[harmonic transition-state theory on optB88-vdW//rev-vdW-DF2] reaction Al(CH3CH(CH2)CH3)(N(CH3)2)* → Al(N(CH3)2)* + CH3CH(CH2)CH3* on Al-terminated D023-ZrAl3(110) (remark: the same calculation in rev-vdW-DF2 missed its lab check on barriers): log10 of the forward rate constant in s⁻¹ (200 °C) = 3.6, log10 of the forward rate constant in s⁻¹ (300 °C) = 5.2, log10 of the forward rate constant in s⁻¹ (400 °C) = 6.3, log10 of the backward rate constant in s⁻¹ (300 °C, per site at unit coverages) = 10.4
[HSE06] interstitial hydrogen near the Si3N4/Si(111) heterointerface, d = 0.6 Å from interface 1 into a-Si3N4, bonding: 1 N (q = +1), 1 Si (q = -1) (remark: one site in one model; a metastable level; its rebonding leaves an atom further out short of a bond; this method missed its lab check; includes rebonding): vertical level above valence band of Si (charge 0 to -1) = 1.06 eV, relaxation energy after the vertical transition (charge 0 to -1) = 0.44 eV, mass-weighted displacement ΔQ between the charge states (0/-1) = 2.5 amu^½ Å
[RPBE at r²SCAN's lattice] 4H-silicon carbide [P6_3mc, hexagonal], vacancy–boron defect pair (V_C–B_Si), 4H polytype, charge 0, Cs symmetry, local vibrational mode: the highest of 2, mostly of atoms other than the defect's B, in a phonon gap (remark: its lab check passed, but had no case like this): harmonic wavenumber = 707 cm-1
[HSE06] HfO2 [Pca21], N on O's site next to Sc on Hf's site, charge +1, spin 1/2, on the O site with 3 Hf at a mean 2.10 Å, about C1 symmetry, nucleus: Sc with 6 O at 1.99 to 2.27 Å and 1 N at 2.08 Å, part of the defect, 2.08 Å from the atom with the most spin (remark: not checked against measurements; the electron may be partly the host's own): quadrupole coupling eQVzz/h of ⁴⁵Sc = 24.7 MHz, field-gradient asymmetry η = 0.39